When chalcopyrite InLiTe2 [I-42d] is calculated with rSCAN, the calculated Eg (direct) is 1.866 eV. As measured, InLiTe2 (I-42d) has a band gap of 1.5 eV (tetragonal, direct). When SrTiF6 [Fm-3m] is calculated with WC, the calculated Eg (direct) is 4.940 eV. When C5H5BO4 [P21/c] (+2.4% biaxial strain in the (001) plane) is calculated with GW (G₀W₀@r2SCAN), the calculated Eg (direct) is 5.450 eV. We ran HSE on rhombohedral PbSnAlKO6 [R3] and found that its calculated Eg (direct) is 1.812 eV. We ran DFT-LDA on anticotunnite Li2O and found that its calculated Eg (direct) is 5.789 eV. We ran DD-r2SCANH on Ag2CaBr4 [C2/m] and found that its calculated Eg (direct) is 4.411 eV. We ran GW (G₀W₀@r2SCAN) on triclinic AlAsSSe3 [P1] (+1.6% [010] uniaxial strain, lateral dimensions fixed) and found that its calculated Eg (direct) is 2.654 eV. When cubic SnBaF6 [Fm-3m] (ε_biax = -1.6% in the (111) plane) is calculated with B3LYP, the calculated Eg (direct) is 8.298 eV. When orthorhombic BiYO2Se [Cmcm] is calculated with GGA-PBEsol, the calculated Eg (direct) is 1.951 eV. We ran HSE on monoclinic AgC5N6H3 [P21/c] and found that its calculated Eg (direct) is 3.149 eV. We ran TASK on tetragonal Al5AsSb4 [I-4] and found that its calculated Eg (direct) is 2.560 eV. We ran evGW@r2SCAN on rhombohedral Ag3KRb2Sb2 [R-3m] (ε_biax = -2% in the (10-10) plane) and found that its calculated Eg (direct) is 2.046 eV. We ran evGW@r2SCAN on trigonal PS [P-3m1] (remark: doubtful) and found that its calculated Eg (direct) is 0.740 eV. When triclinic C18H22N2O4 [P-1] is calculated with HSE06+D3, the calculated Eg (direct) is 5.448 eV. We ran HSEsol on triclinic C8H6N2O2S4 [P-1] and found that its calculated Eg (direct) is 1.994 eV and its directionally averaged hole effective mass (harmonic mean) is 0.860 mₑ. When triclinic Pb4H6Cl10Si4 [P-1] (under 1.5 GPa pressure) is calculated with SCAN+rVV10, the calculated Eg (direct) is 2.364 eV.